Simulation summary

Within r²SCAN-L, Bi2Ir2O7 in Fd-3m (+1.5% biaxial strain in the (111) plane, other dimensions held) is found to have a mean density of states in a window of roughly ±0.4 eV centred on E_F of 0.374 states/eV per atom, an energy relative to the unstrained structure of 6.956 meV per atom and an average of the two in-plane principal stresses (tension taken as positive) of 6.143 GPa.
Se3Sn4Ta4Te in I4mm (under biaxial strain of -2% in the (001) plane) was studied in r²SCAN+SOC, where its mean density of states in a window of roughly ±0.4 eV centred on E_F equals 0.476 states/eV per atom.
Ti8C2N3 in C2/m (at 3 GPa) was studied in DFT (LDA), where its mean density of states in a window of roughly ±0.4 eV centred on E_F equals 0.517 states/eV per atom.
Within DFT-r2SCAN, Ni9Sn2Zn in P4/mmm (at the lattice parameters of Ni9ZnGa2) is found to have a mean density of states in a window of roughly ±0.4 eV centred on E_F of 0.686 states/eV per atom, a spin polarization ratio near the Fermi energy of -34.11 % and a largest local spin magnetic moment μ_spin of 0.511 μ_B.
In2La2N2PdPt in P21/m was studied in SCAN+rVV10, where its mean density of states in a window of roughly ±0.4 eV centred on E_F equals 0.317 states/eV per atom.
Cu3Mg2Si4Sr2Zn in Cm was studied in DFT-HSE06, where its mean density of states in a window of roughly ±0.4 eV centred on E_F equals 0.335 states/eV per atom.
Within DFT-r2SCAN, Al2Ba3O9Ti in P-3m1 (at the lattice parameters of Sr3TiAl2O9) is found to have a mean density of states in a window of roughly ±0.4 eV centred on E_F of 0.667 states/eV per atom.
C2P2Ti3V in P-3m1 was studied in DFT-HSE06, where its mean density of states in a window of roughly ±0.4 eV centred on E_F equals 0.330 states/eV per atom.